At the revPBE level, Cd1 Ni3 O4 in Pm-3m, #221 shows a DOS within ~0.2 eV of EF of 0.208 states/eV per atom, a spin polarization ratio near the Fermi energy of -69.51 % and a largest on-site spin moment of 1.618 μ_B. At the HSE06@PBE level, a two-dimensional (2D) nanosheet of Cd2 Cl6 Zn1 shows an E_vac − E_CBM of 3.6 eV. At the r2SCAN meta-GGA level, Co6 Ta1 W1 in P4/mmm, #123 (+1.6% biaxial strain in the (001) plane, other dimensions held) shows a DOS within ~0.2 eV of EF of 0.887 states/eV per atom, an E(ε) − E(0) of 11.06 meV per atom and a ⟨σ∥⟩ (tension positive) of 9.540 GPa. According to DFT (PBE), orthorhombic NaOH (remark: without LO-TO splitting) has a top zone-centre optical mode of 3716 cm^-1. At the DFT-LDA level, Ni1 O3 Zn2 in P-3m1, #164 shows a largest on-site spin moment of 1.477 μ_B. According to r2SCAN meta-GGA, Co1 Fe3 Ni5 Pt3 in Pmm2, #25 has a DOS within ~0.4 eV of EF of 0.553 states/eV per atom, a spin polarization ratio near the Fermi energy of -48.25 % and a largest on-site spin moment of 3.310 μ_B. At the MACE-MPA-0 (machine-learned potential) level, CoNi3SiV3 in Pm shows a heat of formation of -0.3 eV/atom. According to DFT (PBE), LaLuSc2O6 in P-3m1 has a heat of formation of -3.4 eV/atom. Experiment gives TiO2 (I41/amd) a smallest direct gap of 3.5 eV (anatase). At the DFT (PBE) level, anatase TiO2 in I41/amd shows a calculated Eg^dir of 2.402 eV. At the BLYP level, a two-dimensional (2D) nanosheet of S2 V1 (on the lattice of NbS2) shows a magnetic moment of 0.3 Bohr magnetons per atom. At the PBE+D3(BJ) level, SnSSe in P-3m1 (-1.6% biaxial strain in the (0001) plane) shows a min. optical phonon freq. at Γ (imag. as negative) of 26.90 cm^-1. According to DFT (PBEsol), Br3 Cl3 Cu2 Rb2 in Cm, #8 (+2% uniaxial strain along [100]) has a calculated band gap of 0.0 eV.